[r2SCAN with spin–orbit coupling] intermetallic Mn4FeNi15 in #123: mL(Fe) with spins along the c direction = 0.050 Bohr magnetons, orbital moment of Fe for a-axis magnetisation = 0.049 Bohr magnetons
[r2SCAN with spin–orbit coupling] intermetallic Mn2VGa in #123: mL(Mn) with spins along the c direction = 0.010 Bohr magnetons, orbital moment of Mn for a-axis magnetisation = 0.011 Bohr magnetons
[r2SCAN with spin–orbit coupling] intermetallic NbWNi14 in #123: mL(W) with spins along the c direction = 0.004 Bohr magnetons, orbital moment of W for a-axis magnetisation = 0.001 Bohr magnetons
[r2SCAN with spin–orbit coupling] cesium molybdenum iodide (Cs3Mo2I9) in #194: mL(Mo) with spins along the c direction = 0.052 Bohr magnetons, orbital moment of Mo for a-axis magnetisation = 0.044 Bohr magnetons
[r2SCAN with spin–orbit coupling] A-site-ordered spinel CuGaCr4S8: mL(Cr) with spins along the c direction = -0.016 Bohr magnetons, orbital moment of Cr for a-axis magnetisation = -0.016 Bohr magnetons
[r2SCAN with spin–orbit coupling] intermetallic ScTaFeRu in #216: mL(Fe) with spins along the c direction = 0.021 Bohr magnetons, orbital moment of Fe for a-axis magnetisation = 0.018 Bohr magnetons
[r2SCAN with spin–orbit coupling] intermetallic FeNiRh2 in #123: mL(Fe) with spins along the c direction = 0.054 Bohr magnetons, mL(Ni) with spins along the c direction = 0.049 Bohr magnetons, mL(Rh) with spins along the c direction = 0.045 Bohr magnetons, orbital moment of Fe for a-axis magnetisation = 0.058 Bohr magnetons, orbital moment of Ni for a-axis magnetisation = 0.046 Bohr magnetons, orbital moment of Rh for a-axis magnetisation = 0.053 Bohr magnetons
[r2SCAN with spin–orbit coupling] intermetallic Fe3NiPt12 in #123: mL(Ni) with spins along the c direction = 0.051 Bohr magnetons, orbital moment of Ni for a-axis magnetisation = 0.019 Bohr magnetons
[r2SCAN with spin–orbit coupling] intermetallic MnPd4Sn in #12: orbital contribution to the Mn magnetic moment with spins oriented along [1 0 0.91] = 0.015 Bohr magnetons, m_orb(Mn) for M ∥ b = 0.016 Bohr magnetons
[r2SCAN with spin–orbit coupling] FePS in Pmn21: orbital moment of Fe for a-axis magnetisation = 0.013 Bohr magnetons, mL(Fe) with spins along the c direction = 0.025 Bohr magnetons
[r2SCAN with spin–orbit coupling] intermetallic Fe2Ni9Zn in #123: mL(Fe) with spins along the c direction = 0.051 Bohr magnetons, orbital moment of Fe for a-axis magnetisation = 0.049 Bohr magnetons
[r2SCAN with spin–orbit coupling] Ba2FeO3Br in #129: mL(Fe) with spins along the c direction = 0.019 Bohr magnetons, μ_orb of Fe (spins ∥ [110]) = 0.020 Bohr magnetons
[r2SCAN with spin–orbit coupling] intermetallic Ni2RuPt3 in #65: orbital moment of Ru for a-axis magnetisation = 0.063 Bohr magnetons, mL(Ru) with spins along the c direction = 0.046 Bohr magnetons
[r2SCAN with spin–orbit coupling] intermetallic Ni3Pt in #139: mL(Pt) with spins along the c direction = 0.109 Bohr magnetons, μ_orb of Pt (spins ∥ [110]) = 0.112 Bohr magnetons
[r2SCAN with spin–orbit coupling] intermetallic Sc2CoNi in #123: mL(Sc) with spins along the c direction = -0.007 Bohr magnetons, orbital moment of Sc for a-axis magnetisation = -0.006 Bohr magnetons
[r2SCAN with spin–orbit coupling] intermetallic NiPt3Cu4 in #71: m_orb(Ni) for M ∥ b = -0.004 Bohr magnetons, orbital contribution to the Ni magnetic moment with spins oriented along [1 0 −0.39] = 0.026 Bohr magnetons
[r2SCAN with spin–orbit coupling] scandium manganese aluminum germanide (Sc3MnAl3Ge2) in #189: mL(Mn) with spins along the c direction = 0.018 Bohr magnetons, orbital moment of Mn for a-axis magnetisation = 0.017 Bohr magnetons
[r2SCAN with spin–orbit coupling] Sr2CeCrO6 in P21/c: orbital contribution to the Ce magnetic moment with spins oriented along [1 0 0.93] = -0.011 Bohr magnetons, orbital contribution to the Cr magnetic moment with spins oriented along [1 0 0.93] = -0.048 Bohr magnetons
[r2SCAN with spin–orbit coupling] intermetallic Ti4CrRh3 in #123: mL(Cr) with spins along the c direction = -0.003 Bohr magnetons, orbital moment of Cr for a-axis magnetisation = -0.002 Bohr magnetons
[r2SCAN with spin–orbit coupling] FeON in #139: m_orb(Fe) for M ∥ b = 0.031 Bohr magnetons, orbital contribution to the Fe magnetic moment with spins oriented along [1 0 0.02] = 0.033 Bohr magnetons
[r2SCAN with spin–orbit coupling] rubidium nickel manganese sulfide (Rb2NiMnS4) in #70: m_orb(Mn) for M ∥ b = 0.003 Bohr magnetons, orbital moment of Ni for a-axis magnetisation = 0.077 Bohr magnetons, orbital moment of Mn for a-axis magnetisation = 0.006 Bohr magnetons
[r2SCAN with spin–orbit coupling] Ni3RhIr2 in Fddd: orbital moment of Rh for a-axis magnetisation = 0.019 Bohr magnetons, mL(Rh) with spins along the c direction = 0.020 Bohr magnetons
[r2SCAN with spin–orbit coupling] Ti2CrNiRh2Al2 in #115: mL(Cr) with spins along the c direction = 0.007 Bohr magnetons, orbital moment of Cr for a-axis magnetisation = 0.007 Bohr magnetons
[r2SCAN with spin–orbit coupling] intermetallic FeCo2Ir in #123: mL(Fe) with spins along the c direction = 0.097 Bohr magnetons, mL(Co) with spins along the c direction = 0.063 Bohr magnetons, mL(Ir) with spins along the c direction = 0.162 Bohr magnetons, μ_orb of Fe (spins ∥ [1 −1 0]) = 0.068 Bohr magnetons, μ_orb of Co (spins ∥ [1 −1 0]) = 0.070 Bohr magnetons, μ_orb of Ir (spins ∥ [1 −1 0]) = 0.147 Bohr magnetons